Computed values

HfZrO4 in Pc, N on O's site next to Sr on Hf's site, polar orthorhombic phase, Hf and Zr in alternate (001) planes, charge -1, on the O site with 2 Hf at 2.12 to 2.24 Å and 2 Zr at 2.15 to 2.26 Å, atom: Sr with 7 O at 2.30 to 2.87 Å and 1 N at 2.53 Å, part of the defect
functional: PBEsol ΔSCF on r2SCAN geometries
remark: such values missed their lab check, which had only other elements
ΔE_B(Sr 3d) relative to Sr_Hf (q = -2): 0.58 eV

monoclinic HfO₂ in P2₁/c, (Sr(Hf)–Si(Hf)) defect complex, charge -2, atom: Sr with 8 O at 2.27 to 3.13 Å, part of the defect
functional: PBEsol ΔSCF on r2SCAN geometries
remark: such values missed their lab check, which had only other elements
ΔE_B(Sr 3d) relative to Sr_Hf (q = -2): 0.58 eV